Calculated properties

1. V2W6Sn [Immm]: PET-OMAD-S (machine-learned potential) transverse acoustic velocity v<sub>T</sub> in polycrystalline form 2.428 km s⁻¹, elastic Debye temperature θ<sub>D</sub> 324.4 K